DFT results

formula  symmetry  theory  remark  result
ordered PbS0.4Se0.6  Immm  r²SCAN  doubtful  harmonic mean of the directional hole effective masses 0.141 m_e
Hg3MgS4  P-43m  rSCAN  -  harmonic mean of the directional hole effective masses 0.263 m_e
CdAlGaSe2Te2  C2  r²SCAN  -  harmonic mean of the directional hole effective masses 0.355 m_e
KSrHgAs  F-43m  r²SCAN  -  harmonic mean of the directional hole effective masses 0.260 m_e
Be2Zn2S3Se  Pm  WC  -  harmonic mean of the directional hole effective masses 0.473 m_e
Cu2CdSnSeS3  Cm  r²SCAN  doubtful: the gap is so narrow that the bands may be inverted  harmonic mean of the directional hole effective masses 0.246 m_e
Ba2SrZr3O9  P3m1  PBEsol  doubtful  harmonic mean of the directional hole effective masses 1.232 m_e
K4CdAsP  R3m  LDA  -  harmonic mean of the directional hole effective masses 2.013 m_e; VRH shear modulus G 9.01 GPa; VRH-averaged elastic modulus E 23.44 GPa; highest Γ-point phonon frequency of the simulation cell 348.0 cm^-1; formation energy referenced to the R-3m phases of K4CdAs2 and K4CdP2 0.903 meV atom⁻¹; VRH Poisson's ratio 0.301
SrSe4  C2/c  OFR2  -  harmonic mean of the directional hole effective masses 0.591 m_e
Al2B4N5As  R3  N12  -  harmonic mean of the directional hole effective masses 1.240 m_e
Cs2InSb  Amm2  PBEsol  doubtful: the gap is so narrow that the bands may be inverted  harmonic mean of the directional hole effective masses 0.608 m_e
K3InNb2O8  P-3m1  PBEsol  -  harmonic mean of the directional hole effective masses 2.437 m_e; VRH shear modulus G 25.31 GPa; VRH-averaged elastic modulus E 64.16 GPa; stiffness matrix element C11 98.36 GPa; stiffness matrix element C12 31.66 GPa
MgSnS2  P3m1  r²SCAN  -  harmonic mean of the directional hole effective masses 0.764 m_e
RbKAgSb  Ama2  PBEsol  -  harmonic mean of the directional hole effective masses 1.644 m_e; VRH shear modulus G 8.52 GPa; VRH-averaged elastic modulus E 22.12 GPa; highest Γ-point phonon frequency of the simulation cell 194.9 cm^-1; formation energy referenced to the Cmcm phases of Rb2AgSb and K2AgSb 4.381 meV atom⁻¹; VRH Poisson's ratio 0.298
ZnPb5Se6  C2/m  r²SCAN  -  harmonic mean of the directional hole effective masses 0.345 m_e
Ca2MgSe3  Immm  PBEsol  -  harmonic mean of the directional hole effective masses 0.375 m_e; VRH shear modulus G 35.21 GPa; VRH-averaged elastic modulus E 87.15 GPa; VRH Poisson's ratio 0.238; polycrystalline longitudinal elastic wave velocity v_l 5.059 km/s
SrNbSbO6  Cm  MS1  doubtful  harmonic mean of the directional hole effective masses 4.045 m_e
Cd4Hg2S3Se3  Cm  HISS  -  harmonic mean of the directional hole effective masses 0.334 m_e
HfTeCl2  R3m  PBEsol  -  harmonic mean of the directional hole effective masses 0.523 m_e; VRH shear modulus G 26.00 GPa; VRH-averaged elastic modulus E 70.23 GPa; stiffness matrix element C11 135.5 GPa; stiffness matrix element C12 93.94 GPa
ordered LiInSe1.5Te0.5  C2  LDA  -  harmonic mean of the directional hole effective masses 0.375 m_e
SrSn2S3  P-3m1  r²SCAN  -  harmonic mean of the directional hole effective masses 0.238 m_e
ordered Mg0.4Hg0.4Zn0.2S  Cm  AM05+U  doubtful  harmonic mean of the directional hole effective masses 0.442 m_e
KB2TaO6  R-3  r²SCAN+D3(BJ)  doubtful  harmonic mean of the directional hole effective masses 3.881 m_e
ordered Cd0.25Zn0.75S0.5Se0.5  R3m  r²SCAN+rVV10  -  harmonic mean of the directional hole effective masses 0.420 m_e